Calculated properties

(20-21)-oriented RbBC8 surface (P-62m) / r2SCAN+rVV10 / E_surf: 1.88 J m-2
Co3Pt4Sb (I4/mmm) / r2SCAN / μ_0M (r2SCAN): 0.00 T
LiMnRhO4 (P4_122) / HSE06 / calculated min. direct gap: 2.72 eV / theoretical density: 5.36 g/cm³ / energy above the convex hull of competing phases: -40 meV atom⁻¹
lithium alanate (LiAlH4) (Pban) / r2SCAN / theoretical density: 1.19 g/cm³ / energy above the convex hull of competing phases: 50 meV atom⁻¹ / cohesive energy per atom: 2.60 eV atom⁻¹; vs experiment: LiAlH4 (P21/c): cohesive energy = 1472.7 kJ/mol (298 K); LiAlH4 (monoclinic, P21/c): density = 0.92 g/cm³ (298 K)
CdSnAs (R-3m), pair: Cd Sn / PET-MAD, in a cluster expansion on structures that the potential relaxed and DFT didn't (remark: or higher) / order–disorder transition temperature from an MLIP-based cluster expansion: 4000 K / T for full site disorder (MLIP-based CE): 4000 K
Lu2SnO4 (P2_12_12_1) / r2SCAN+rVV10 / net magnetization: 0.00 Bohr magnetons per atom
SrBeO2 (I-42d) / HSE06 / calculated energy gap: 6.40 eV
Co3RhIrPt (R3) / r2SCAN / net magnetization: 1.28 Bohr magnetons per atom
Cu4FeS4 (I-42m) / r2SCAN / mean discharge potential against lithium with a lower cut-off of 0.05 V: 1.49 V / specific capacity Q for Li at potentials ≥ 0.05 V: 612 mAh/g / relative volume change upon reaction with lithium down to 0.05 V: 84 %
Mn4Rh2AlGe (I4mm) / r2SCAN / formation energy: -0.41 eV atom⁻¹
Li2Mn2GeO5 (Cmc2_1) / r2SCAN / theoretical density: 4.00 g/cm³ / energy above the convex hull of competing phases: 69 meV atom⁻¹ / cohesive energy per atom: 4.76 eV atom⁻¹
Ba3NiTe4 (I-4m2) / r2SCAN / net magnetization: 0.00 Bohr magnetons per atom
La4Cu5O11 (C2/m) / a learned potential, on a structure that the potential relaxed and DFT didn't / MLIP-relaxed volume (no DFT relaxation): 13.03 Å³ per atom / MLIP formation energy (MLIP-relaxed structure, no DFT relaxation): -2.236 eV atom⁻¹ / energy relative to competing phases from a machine-learning potential, on a geometry optimized with the potential but not with DFT: 42 meV atom⁻¹
Fe2AlC (P6_3/mmc) / r2SCAN / bulk modulus B_0: 186 GPa
(100)-oriented Co6AlSi surface (P4/mmm) / r2SCAN / E_surf: 2.14 J m-2
double perovskite Ba2ZnUO6 / derived from the RPA on the volume (on r2SCAN's orbitals) / theoretical density from the RPA equilibrium volume: 7.54 g/cm³
MoPdAg2 (C2/m) / r2SCAN / cell volume per atom: 16.2 Å³ per atom
LaCo4Al (Cmmm) / r2SCAN / net magnetization: 0.00 Bohr magnetons per atom
InTi3N3 (P4/nmm) / r2SCAN / formation energy: -1.63 eV atom⁻¹
ZrSnN2 (R3m) / r2SCAN+rVV10 / formation energy: -0.82 eV atom⁻¹
Sc2VTe5 (C2/m) / HSE06+D3 / formation energy: -1.06 eV atom⁻¹
TiCr2Ir3 (Cmmm) / r2SCAN / maximum local moment m_max: 2.67 Bohr magnetons / net magnetization: 0.00 T / Fermi-level spin polarization magnitude: 0.00 % / lowest energy among non-FM spin configurations, referenced to FM: -139 meV per magnetic atom
BiGaO3 (C2/c) / r2SCAN / formation energy: -1.64 eV atom⁻¹
Cs3YBi2Se6 (C2/m), light: 520, lifetime: 1, gap: G0W0, bands: semilocal / AMSET (on r2SCAN's bands) / μ_e in the photovoltaic cell: 9.0 cm²/(V s) / μ_p in the cell: 6.8 cm²/(V s)